Simulation summary

Crystal, Space group, Functional, Result
BaSr2LaRh, P4/mmm, DFT-r2SCAN, mean Bader basin volume (Ba) 52.6 Å³; mean Bader basin volume (Sr) 28.9 Å³; mean Bader basin volume (La) 44.5 Å³; mean Bader basin volume (Rh) 52.4 Å³
Ca2La3Pd2, C2/m, DFT-r2SCAN, mean Bader basin volume (Ca) 19.3 Å³; mean Bader basin volume (La) 35.8 Å³; mean Bader basin volume (Pd) 38.6 Å³
LaY2Sn7, Cmmm, DFT-r2SCAN, mean Bader basin volume (La) 22.6 Å³; mean Bader basin volume (Y) 17.6 Å³; mean Bader basin volume (Sn) 30.2 Å³
Pu(HSO4)2(SO4), P-1, r²SCAN+U, mean Bader basin volume (Pu) 14.8 Å³; mean Bader basin volume (H) 1.5 Å³; mean Bader basin volume (S) 3.4 Å³; mean Bader basin volume (O) 14.9 Å³
Sr2Au4Ge3Bi, P-4m2, DFT-r2SCAN, mean Bader basin volume (Sr) 19.4 Å³; mean Bader basin volume (Au) 26.3 Å³; mean Bader basin volume (Ge) 20.0 Å³; mean Bader basin volume (Bi) 27.3 Å³
CoIr3, Pmmm, DFT-r2SCAN, mean Bader basin volume (Co) 9.6 Å³; mean Bader basin volume (Ir) 14.8 Å³
Rh2SnAs, P21/m, DFT-r2SCAN, mean Bader basin volume (Rh) 17.1 Å³; mean Bader basin volume (Sn) 18.3 Å³; mean Bader basin volume (As) 15.8 Å³
La2RhGa4Sn2, I4/mmm, DFT-r2SCAN, mean Bader basin volume (La) 22.9 Å³; mean Bader basin volume (Rh) 20.9 Å³; mean Bader basin volume (Ga) 20.1 Å³; mean Bader basin volume (Sn) 25.2 Å³
MgPt15Zn4, P4/mmm, DFT-r2SCAN, mean Bader basin volume (Mg) 4.9 Å³; mean Bader basin volume (Pt) 16.9 Å³; mean Bader basin volume (Zn) 9.7 Å³
Sr3ZrSi2O9, P21/c, DFT-r2SCAN, mean Bader basin volume (Sr) 16.9 Å³; mean Bader basin volume (Zr) 10.4 Å³; mean Bader basin volume (Si) 2.8 Å³; mean Bader basin volume (O) 16.5 Å³
Th2BeSiC, P21/m, DFT-r2SCAN, mean Bader basin volume (Th) 23.2 Å³; mean Bader basin volume (Be) 3.9 Å³; mean Bader basin volume (Si) 30.5 Å³; mean Bader basin volume (C) 17.6 Å³
Cu2HfGa, Fm-3m, DFT-r2SCAN, mean Bader basin volume (Cu) 14.6 Å³; mean Bader basin volume (Hf) 13.5 Å³; mean Bader basin volume (Ga) 15.3 Å³